First-principles data

r2SCAN+rVV10 run on antipolar Pbca phase of HfO2, clamped to the polar phase's (111) plane at 0% biaxial strain, in its own lowest orientation (remark: not checked against measurements) finished: ΔE relative to the polar Pca2_1 film = -19.1 meV per formula unit
GGA-PBEsol run on monoclinic P21/c Hf0.5Zr0.5O2 with 3.12% cation-site Ca doping and 1.56% of O sites vacant for charge compensation, clamped to the polar phase's (001) plane at -3% biaxial strain, in its own lowest orientation, one quasi-random Zr16Hf15CaO63 cell (remark: not checked against measurements) finished: ΔE relative to the polar Pca2_1 film = -35.1 meV per formula unit
DFT-LDA run on antipolar orthorhombic (Pbca) Hf0.5Zr0.5O2 doped with 6.25 cat.% Ce, clamped to the polar phase's (111) plane at -3% biaxial strain, in its own lowest orientation, one quasi-random Hf15Zr15Ce2O64 cell (remark: not checked against measurements) finished: ΔE relative to the polar Pca2_1 film = -12.3 meV per formula unit
DFT-LDA run on polar orthorhombic Hf0.5Zr0.5O2 with Ti substituting for 6.25% of the cations, clamped to the polar phase's (001) plane at -3% biaxial strain, in its own lowest orientation, one quasi-random Hf15Zr15Ti2O64 cell (remark: not checked against measurements) finished: ΔE relative to the polar Pca2_1 film = -64.0 meV per formula unit